- Ca4Al6O13 (I-43m): DFT-PBEsol compression modulus 98 GPa
- Nb<sub>3</sub>TlO<sub>8</sub> (C2/m): r2SCAN+rVV10 compression modulus 75 GPa
- SnGe<sub>2</sub> (P-3m1): DFT-r2SCAN compression modulus 58 GPa
- TaZr<sub>6</sub>ScC<sub>8</sub> (Fm-3m): DFT-r2SCAN compression modulus 233 GPa
- Gd<sub>2</sub>Si<sub>2</sub>O<sub>7</sub> (P4<sub>1</sub>2<sub>1</sub>2): DFT-r2SCAN compression modulus 151 GPa
- AgAsO<sub>3</sub> (Fd-3m): DFT-r2SCAN compression modulus 176 GPa
- ReMo<sub>3</sub>Si<sub>8</sub> (Pmn2<sub>1</sub>): DFT-r2SCAN compression modulus 211 GPa
- AlCu<sub>6</sub>GdSb<sub>6</sub>F<sub>42</sub> (P-1): DFT-r2SCAN compression modulus 18 GPa
- ZrCr<sub>4</sub>N<sub>5</sub> (R-3m): DFT-r2SCAN compression modulus 262 GPa
- Zr7RhInSn (P4/mmm): DFT-PBEsol compression modulus 115 GPa
- OsLu<sub>2</sub> (I4/mmm): DFT-r2SCAN compression modulus 76 GPa
- InBe<sub>2</sub>CuTe<sub>4</sub> (I-4): r2SCAN+rVV10 compression modulus 56 GPa
- Al<sub>5</sub>LiSb<sub>4</sub>Te<sub>2</sub> (Cm): r2SCAN+rVV10 compression modulus 47 GPa
- KGdHfO4 (Cmcm): DFT-r2SCAN compression modulus 149 GPa
- Zr<sub>3</sub>KP<sub>2</sub>S<sub>2</sub> (R-3m): DFT-r2SCAN compression modulus 86 GPa
- SnScNa (P4/nmm): DFT-r2SCAN compression modulus 27 GPa